First-principles data

Compound	Symmetry	System	Theory	Remark	Result
PtPd5	C2/m, No. 12	-	r2SCAN	-	rigidity modulus 61.4 GPa; elastic modulus 167 GPa; Poisson's coefficient ν 0.36; ρ_calc 13.4 g/cm3; bulk modulus (K) 197 GPa; universal anisotropy 0.74
PaPbCsS4	Imma, No. 74	-	r2SCAN+rVV10	-	energy above the ground-state hull 103 meV/atom; atomization energy per atom 4.70 eV per atom; ρ_calc 5.25 g/cm3; ΔH_f (incl. SOC) -1.380 eV per atom
K2PbThTe4	P2/m	-	HSE06	-	computed band-gap energy 1.76 eV
Co7Zn	Fm-3m	-	r2SCAN	-	volume per atom 11.2 A^3/atom
SnNi2Sc2	Immm, No. 71	-	r2SCAN	-	avg. Bader vol. (Sc) 11.5 Å3; avg. Bader vol. (Ni) 18.5 Å3; avg. Bader vol. (Sn) 25.5 Å3
Y2Ti4Al3N3	C2/c	-	r2SCAN	metallic, and in good metals electrons carry most of the heat	Pugh's ductility index (B/G) 1.34; longitudinal elastic wave velocity (v_l) 7.79 km/s; transverse speed of sound 4.76 km/s; mean sound speed 5.26 km/s; θ_D 637 K; theoretical minimum κ_L 1.6 W m-1 K-1
C12H14Cl2N2Sn	P21/c, No. 14	-	r2SCAN+rVV10	-	volume per atom 10.8 A^3/atom
Hf4AlBi2	I4/mcm	-	r2SCAN	-	Hf 5d partial density of states at the Fermi level per eV per Hf atom 0.92; Al 3p partial density of states at the Fermi level per eV per Al atom 0.082; Bi 6s partial density of states at the Fermi level per eV per Bi atom 0.016; Bi 6p partial density of states at the Fermi level per eV per Bi atom 0.20
C20H14N2O2	P21/c, No. 14	-	HSE06	-	computed minimum vertical gap between the valence and conduction bands 2.55 eV; computed E_gap with SO coupling 2.23 eV
InPdSb	F-43m, No. 216	121Sb Mössbauer spectroscopy	r2SCAN	-	Sb isomer shift relative to InSb -0.96 mm/s; Sb quadrupole coupling constant 0.00 mm/s
AlNi2Y5	I4/mcm, No. 140	-	r2SCAN	-	volume per atom 24.2 A^3/atom
BiAgCa2Se4	P2/m, No. 10	-	r2SCAN+SOC	-	magnitude of the valence-band spin splitting 0.00 meV; spin-splitting coefficient α_VB 0.00 eV Å; spin-splitting energy ΔE (CB) 0.00 meV; spin-splitting parameter α of the conduction band 0.00 eV Å
MnKCl2F	P4/mmm, No. 123	-	r2SCAN+U	-	m_e* (DOS) 0.44 mₑ; effective density of states in the conduction band at 300 K 7.2e+18 per cm³; energy difference from the first conduction band to the next with the same spin 0.14 eV; effective mass of holes 4.3 mₑ; hole density-of-states effective mass 13 mₑ; effective density of states for holes at T = 300 K 1.1e+21 per cm³
LiCa2CuH6	Fm-3m	-	r2SCAN	-	maximum hydrogen nuclear quadrupole resonance (NQR) frequency 0.019 MHz
C10H10N4O2	C2/c, No. 15	-	r2SCAN+SOC	-	magnitude of the valence-band spin splitting 0.00 meV; spin-splitting coefficient α_VB 0.00 eV Å; spin-splitting energy ΔE (CB) 0.00 meV; spin-splitting parameter α of the conduction band 0.00 eV Å
Zr2N2Se	Immm, No. 71	-	r2SCAN	-	volume per atom 18.0 A^3/atom
CsK2C2O6	C2/m, No. 12	-	r2SCAN	-	ρ × λ (worst axis) 486 ×10⁻¹⁶ Ω m²; charge-current spin polarization P_j -100 %
Hf2Sr3O7	Ccce, No. 68	-	r2SCAN shifted to the HSE06 gap	-	a-axis refractive index at 589 nm 1.95; refractive index for 589 nm light polarised parallel to the b-axis 1.98; refractive index along the c axis at 589 nm 1.95
Al3Cu2Fe2	Cmmm, No. 65	-	r2SCAN	-	NN Cu–Cu separation 2.41 Å; NN Fe–Fe separation 2.44 Å; closest Cu–Al contact distance 2.55 Å; NN Al–Al separation 2.61 Å
ZnSbF6	R-3	-	r2SCAN	-	CIELAB lightness 19; CIELAB a* (+ red, − green) -2; b* (CIELAB color) -11; colour coordinate C* (CIELAB) 11
Y2PSe	Pmmn	-	r2SCAN	-	absorptive part of the interband relative permittivity at 3 eV 4.2; absorptive part of the interband relative permittivity at 5 eV 8.1
SnAuSb2	Cmmm, No. 65	-	r2SCAN+rVV10	-	volume-normalised absorption cross-section of a small spherical particle in water over 400–700 nm 5.9 μm²/μm³; volume-normalised absorption cross-section of a small spherical particle in water over 700–1350 nm 1.2 μm²/μm³
RhCoYGe2	I-4m2, No. 119	-	r2SCAN	-	n(Ge 4s) per atom summed over filled states 1.3; DOS-weighted average of E − E_F over occupied Ge 4s states -9.50 eV; n(Ge 4p) per atom summed over filled states 3.0; DOS-weighted average of E − E_F over occupied Ge 4p states -3.67 eV
RhBiCa2O6	P21/c, No. 14	-	r2SCAN	-	bulk modulus K 148 GPa